Compound	System	Theory	Remark	Core-level Hf 4f7/2 binding-energy shift (relative to the substrate's own line) [eV]	Initial-state part of the Hf 4f7/2 shift (relative to the substrate's own line) [eV]	Final-state (screening) part of the Hf 4f7/2 shift (relative to the substrate's own line) [eV]
F-terminated m-HfO2(-111) (18.3 F nm⁻²)	surface Hf atom (bonded to 3 O and 4 F, and to C of the adsorbate; 2.2 Å below the adsorbate-free surface's top heavy atom) beside intact adsorbed InMe3, areal coverage of 0.76 per square nanometer	r2SCAN ΔSCF on r2SCAN+rVV10 geometries	its lab check passed, but had no case like this; the surface is metastable, as it has a lower form; partly dissociated, with a bond stretched by over 18%; at best metastable, as a reacted form is lower; a bond of the surface opens; less sure for a transition metal in a compound	0.47	0.42	0.05